According to harmonic transition-state theory on optB88-vdW//rev-vdW-DF2, the reaction Ir(cyclo[CCH2CH2CHCHCH2CH2CH])(EtCp)* → Ir(EtCp)* + cyclo[CCH2CH2CHCHCH2CH2CH]* on Ir(211) (remark: the same calculation in rev-vdW-DF2 missed its lab check on barriers; the barrier may be far too high, as the path may not begin at the reactant's lowest pose; only an estimate, as no saddle converged) has a log10 of the forward rate constant in s⁻¹ at 200 °C of -5.6, a log10 of the forward rate constant in s⁻¹ at 300 °C of -1.9, a log10 of the forward rate constant in s⁻¹ at 400 °C of 0.7 and a common logarithm of the rate constant of the back reaction in s⁻¹ per site, at 300 °C and unit coverages of -6.5.